Cr₅Te₆Se₂ in C2/m, monoclinic | PBEsol | average Cr-site bond length (first coordination sphere): 2.713 Å